Simulation summary

At the DFT-PBEsol level, Si2CGe (P63mc) (-2.25% biaxial strain in the (0001) plane) shows a basal-plane ρe-ph at 300 K of 34.63 μΩ·cm, an e-ph resistivity at 300 K (I ∥ c) of 42.53 μΩ·cm, an electron-phonon coupling constant λ of 0.749 and an electron mean free path at 300 K of 4.143 nm. At the DFT-r2SCAN level, ScZn2Ge (P4/mmm) shows a basal-plane ρe-ph at 300 K of 9.217 μΩ·cm, an e-ph resistivity at 300 K (I ∥ c) of 12.11 μΩ·cm, an electron-phonon coupling constant λ of 0.295 and an electron mean free path at 300 K of 13.70 nm. According to DFT-r2SCAN, tetragonal YNbGa (P4/nmm) has a basal-plane ρe-ph at 300 K of 19.31 μΩ·cm, an e-ph resistivity at 300 K (I ∥ c) of 118.8 μΩ·cm, an electron-phonon coupling constant λ of 0.296 and an electron mean free path at 300 K of 7.704 nm. According to DFT-r2SCAN, trigonal Zr3AlCN (P-3m1) has a basal-plane ρe-ph at 300 K of 46.67 μΩ·cm, an e-ph resistivity at 300 K (I ∥ c) of 230.6 μΩ·cm, an electron-phonon coupling constant λ of 0.541 and an electron mean free path at 300 K of 4.835 nm. At the DFT-r2SCAN level, Mg3Ir2RhGa3 (P-62m) shows a basal-plane ρe-ph at 300 K of 10.57 μΩ·cm, an e-ph resistivity at 300 K (I ∥ c) of 33.38 μΩ·cm, an electron-phonon coupling constant λ of 0.375 and an electron mean free path at 300 K of 9.617 nm. At the DFT-r2SCAN level, hexagonal Ta4GaC2As (P-6m2) (lattice fixed to that of Ta4SnC2As) shows a basal-plane ρe-ph at 300 K of 17.74 μΩ·cm, an e-ph resistivity at 300 K (I ∥ c) of 81.69 μΩ·cm, an electron-phonon coupling constant λ of 0.414 and an electron mean free path at 300 K of 7.098 nm. At the DFT-r2SCAN level, Ti6InSn2 (P-62m) shows a basal-plane ρe-ph at 300 K of 188.4 μΩ·cm, an e-ph resistivity at 300 K (I ∥ c) of 30.91 μΩ·cm, an electron-phonon coupling constant λ of 0.403 and an electron mean free path at 300 K of 2.852 nm. At the DFT-r2SCAN level, hexagonal Ti2ZnAl3 (P63/mmc) (lattice fixed to that of Sc2ZnAl3) shows a basal-plane ρe-ph at 300 K of 60.92 μΩ·cm, an e-ph resistivity at 300 K (I ∥ c) of 52.52 μΩ·cm, an electron-phonon coupling constant λ of 0.303 and an electron mean free path at 300 K of 4.586 nm.